Calculated properties

| formula | case | method | remark | result |
|---|---|---|---|---|
| the 180° domain wall on (11-20) in wurtzite Al0.167Ga0.833N | the armchair inversion boundary, one random arrangement of 240 sites | r²SCAN+rVV10 | - | lattice parameter a of a single domain 3.164 Å; c (single domain) 5.145 Å |
| the reaction Ru(CH2CHCH2)2(cod)(g) + 14 HCOOH(g) → Ru(s) + 28 CO(g) + 25 H2(g) | cod: 1,5-cyclooctadiene | rev-vdW-DF2 | this method missed its lab check, putting depositions too far uphill | electronic contribution to the reaction energy 34.90 eV; Gibbs reaction energy at 200 °C, all gases at 1 bar each 3.07 eV; Gibbs reaction energy at 300 °C, all gases at 1 bar each -2.23 eV; Gibbs reaction energy at 400 °C, all gases at 1 bar each -7.57 eV |